DFT results

- SrRu2GeP in I4mm: r²SCAN+rVV10 DOS within ~0.4 eV of E_F 0.429 states/eV per atom
- NbCr in Pm-3m, neutral antisite Cr on the Nb sublattice, 32-atom cell: PBEsol DOS within ~0.4 eV of E_F 0.966 states/eV per atom
- In3Ga3P2Sb4 in Cm, neutral P-site vacancy (site 1 of 2), 36-atom cell: vdW-DF2 DOS within ~0.4 eV of E_F 0.251 states/eV per atom
- Pt4Cu2Al9 in P3m1, Hg dopant on an Al site (site 6 of 9), 1 in 27: HSE06 DOS within ~0.4 eV of E_F 0.163 states/eV per atom
- Ta3Ru in P4/mmm: mBEEF DOS within ~0.4 eV of E_F 0.545 states/eV per atom
- V3Mo5N8 in P2/m: rMS-RPBEl DOS within ~0.4 eV of E_F 0.364 states/eV per atom
- TiFe2Al in P4/mmm, Cd dopant on an Al site, 25% Cd: AM05 DOS within ~0.4 eV of E_F 0.934 states/eV per atom, total spin moment per cell 4.142 Bohr magnetons, maximum local spin moment 0.675 Bohr magnetons
- Sc4Ga3Ge in Pmm2, neutral Sc-site vacancy (next to 5 Ga and 2 Ge), 32-atom cell: PBEsol DOS within ~0.4 eV of E_F 0.744 states/eV per atom
- 3R-niobium(IV) selenide, Ta dopant on a Nb site, 14.3% Ta: HSE06+D3(BJ) (remark: doubtful: the cells may differ in a second way, such as a distortion that only some of them made, so their differences needn't come from the stated change) DOS within ~0.4 eV of E_F 0.436 states/eV per atom
- CaPdRuGe2 in I-4m2, In substituting for Pd, 1 in 5: r²SCAN+rVV10+SOC DOS within ~0.4 eV of E_F 0.458 states/eV per atom
- Nb4Sn3 in I4/mmm, Ga dopant on a Sn site (14-fold site), 1 in 15: vdW-DF3-opt2 DOS within ~0.4 eV of E_F 0.588 states/eV per atom
- PtCu3 in Pm-3m, Au dopant on a Pt site, 1 in 8: HSE12s DOS within ~0.4 eV of E_F 0.199 states/eV per atom
- Ca3Cu8Ga3 in P-1, Hf dopant on a Ca site (15-fold site), 1 in 6: HISS DOS within ~0.4 eV of E_F 0.322 states/eV per atom
- Sr2Si2S3O3 in Fmmm: LDA DOS within ~0.4 eV of E_F 0.197 states/eV per atom
- Ta2V3Mo in R-3m, Cr dopant on a vanadium site, 1 in 12: LDA (remark: doubtful: the average over energy may be far from the value at the Fermi level itself, and can even change the other way) DOS within ~0.4 eV of E_F 0.684 states/eV per atom
- Cr3Si-type Mo3Pt, Cu dopant on a Pt site, 1 in 8: HSE06 DOS within ~0.4 eV of E_F 0.748 states/eV per atom